Simulation summary

Ge_Al defect near the interface between amorphous Al<sub>2</sub>O<sub>3</sub> and the amorphous InGaZnO<sub>4</sub> beneath it, 0.5 Å into the amorphous Al2O3 from interface 2, at a site bonded to 4 O, Fermi level at the VBM of amorphous InGaZnO4, against Ge and fcc Al
functional: DFT (r2SCAN)
remark: one site in one model; not checked against measurements
defect formation energy in charge state +1: 2.33 eV

AlH3I adsorbed on Al/Cu-terminated θ-CuAl2(101)
functional: optB88-vdW//rev-vdW-DF2
remark: the same calculation in rev-vdW-DF2 missed its lab check
formation energy E<sub>f</sub> with respect to solid aluminum and gaseous HI and H<sub>2</sub>: -1.77 eV

COOH adsorbed on Ru(0001) precovered with 5.9 O per nm², 1.02 nm² cell
functional: rev-vdW-DF2
remark: this method missed its lab check on clean surfaces
formation energy (gas-phase references: H<sub>2</sub>O, CH<sub>4</sub>, H<sub>2</sub>): 1.23 eV
shift in adsorption energy vs. the clean surface (positive if weaker): 0.21 eV

CHCC(O)O adsorbed on Ir(100)
functional: optB88-vdW//rev-vdW-DF2
remark: the same calculation in rev-vdW-DF2 missed its lab check
formation energy (gas-phase references: CH<sub>4</sub>, H<sub>2</sub>O, H<sub>2</sub>): 3.57 eV